Calculated properties

1. TiS in P-6m2: r2SCAN+rVV10 average DOS within approximately ±0.2 eV of the Fermi level 0.163 states/eV per atom, Fermi-surface average of v_F 2.523 10⁵ m/s
2. krypton (Kr) in Fm-3m: rVV10 electron effective mass 0.43 m0 [lab value: Kr (solid, Fm-3m): electron mass = 0.5 m_e (from Wannier series of methyl iodide impurity, impurity absorption spectra)]
3. Mg2Cd2TeSe3 in Pm: r2SCAN+D3(BJ)-ATM hole eff. mass (directional harmonic avg.) 0.395 m0
4. stannite-type CZGeS: PET-OMat-S (machine-learned potential) atomic volume 19.0 Å3/atom
5. rhombohedral perovskite potassium metaniobate, -4.5% biaxial strain in (11-20), no Poisson relaxation: HSE06 calculated VBM–CBM gap 3.36 eV
6. GaFeTa2O8 in Cm: MACE-MPA-0 (machine-learned potential) incompressibility 165 GPa
7. Hg3Be2S5 in R3m, -3% strain along [0001], no Poisson relaxation: PBEsol calculated E_g (direct) 0.297 eV
8. AgPSe in Pnma: PBEsol formation energy per atom -0.03 eV/atom
9. GdMnRuGe2 in I-4m2: PBEsol+DMFT maximum PM-phase persistent d-shell moment 2.768 μB, largest instantaneous d-electron local moment 3.106 μB
10. C3H9Br2IO in C2/c: PBEsol atomic volume 14.3 Å3/atom
11. RbScTe2 in P63/mmc: evGW@r2SCAN calculated VBM–CBM gap 2.57 eV
12. Lu3Cu3SeS5 in P31m, sheared by +3% between the [1-100] and [11-20] axes: DSH (remark: doubtful: the k-points may have missed a band edge, or a crossing of bands) calculated VBM–CBM gap 2.90 eV